Computed values

[r2SCAN] Si in Fd-3m, in uniaxial strain normal to (100), lateral lattice held: true tensile stress at 18% strain = 24.1 GPa, true tensile stress at 21% strain = 26.6 GPa, true tensile stress at 24% strain = 28.4 GPa, true tensile stress at 27% strain = 29.5 GPa, true tensile stress at 30% strain = 30.0 GPa, true tensile stress at 33% strain = 30.0 GPa